Compound	Symmetry	System	Theory	Result
trigonal SbTe	P-3m1	-	HSE06 hybrid DFT	computed energy gap between occupied and unoccupied states 0.052 eV
LuAl3C3	P63/mmc	Zn substituting for Al (4-fold site), 4.17% Zn	DFT (PBEsol)	computed energy gap between occupied and unoccupied states 0.000 eV
ScSe2	-	Zr_Sc defect in a sheet, substitution level 1/12	SOGGA	computed energy gap between occupied and unoccupied states 0.460 eV
Hf2SnGeO8	Pmmm	N substituting for O (next to 1 Hf and 2 Sn), 1 in 24	DFT (PBEsol)	computed energy gap between occupied and unoccupied states 0.675 eV
Sn5Ge2Si9	P1	neutral Sn vacancy (site 5 of 5), 32-atom cell	HSE06 hybrid DFT	computed energy gap between occupied and unoccupied states 0.000 eV
rhombohedral CoLi2NaF6	R3	Zn_Li defect (6-fold site), substitution level 1/8	PBEsol0	computed energy gap between occupied and unoccupied states 0.549 eV; total magnetization of the cell 15 μB; highest spin magnetic moment among all atomic sites 3.289 μB
tetragonal MnKRb2F6	I4/m	Vac_F^0 defect (6-fold site), 30 atoms per supercell	r2SCAN meta-GGA	computed energy gap between occupied and unoccupied states 0.000 eV
monoclinic Sn2GeSi11	Cm	-	GFN1-xTB (tight binding)	computed energy gap between occupied and unoccupied states 0.041 eV
wolframite-type NbScO4	P2/c	Er_Sc defect, substitution level 1/4	M06-2X	computed energy gap between occupied and unoccupied states 8.561 eV; total magnetization of the cell 3 μB; highest spin magnetic moment among all atomic sites 2.924 μB
cubic Sn7Fe3	Im-3m	-	optB88-vdW	computed energy gap between occupied and unoccupied states 0.000 eV
BeO	Pm-3n	N substituting for O, 1 in 24	GW (G₀W₀@r2SCAN)	computed energy gap between occupied and unoccupied states 3.887 eV
hexagonal InTi4N3	P63/mmc	O_N defect (site 1 of 2), doped with 4.17% oxygen	r2SCAN meta-GGA	computed energy gap between occupied and unoccupied states 0.000 eV
Sb2Se	P-3m1	neutral B interstitial, 36-atom cell	rVV10	computed energy gap between occupied and unoccupied states 0.000 eV
NiHgF6	R-3	neutral Ni vacancy, 32-atom cell	HSE06 hybrid DFT	computed energy gap between occupied and unoccupied states 0.000 eV; total magnetization of the cell 2 μB; highest spin magnetic moment among all atomic sites 0.225 μB
triclinic Nb3S5	P1	Vac_S^0 defect (site 5 of 10), 32 atoms per supercell	HSE06 hybrid DFT	computed energy gap between occupied and unoccupied states 0.168 eV
monoclinic GaIn2PAs2	Pm	Vac_P^0 defect (next to 3 Ga and 1 In), 24 atoms per supercell	HSE06 hybrid DFT	computed energy gap between occupied and unoccupied states 0.000 eV
rhombohedral CdMgI4	R-3m	In_Cd defect, substitution level 1/4	DSH	computed energy gap between occupied and unoccupied states 0.000 eV
orthorhombic AlGa4In2Sb7	Imm2	Sb_In^0 defect, 28 atoms per supercell	r2SCAN meta-GGA	computed energy gap between occupied and unoccupied states 0.000 eV
trigonal CuSrLiF6	P312	He_i^0 defect, 27 atoms per supercell	DD-RSH-CAM	computed energy gap between occupied and unoccupied states 9.569 eV; total magnetization of the cell 6 μB; highest spin magnetic moment among all atomic sites 1.619 μB
stannite SnZnAg2S4	-	Pt_Ag defect, substitution level 1/8	DFT-LDA	computed energy gap between occupied and unoccupied states 0.000 eV
Ruddlesden–Popper Ti3Sr4O10	-	Zr_Sr defect (9-fold site), doped with 25% zirconium	r2SCAN meta-GGA	computed energy gap between occupied and unoccupied states 0.000 eV
monoclinic PbCdK2O4	P2/m	H_i^0 defect, 32 atoms per supercell	HSE06 hybrid DFT	computed energy gap between occupied and unoccupied states 0.000 eV
triclinic Al2Ga5InSb8	P1	Vac_Sb^0 defect (site 1 of 8), 32 atoms per supercell	HSE06 hybrid DFT	computed energy gap between occupied and unoccupied states 0.000 eV
TiSi2-type Al2Ru	-	Br_Ru defect, substitution level 1/8	optB88-vdW	computed energy gap between occupied and unoccupied states 0.000 eV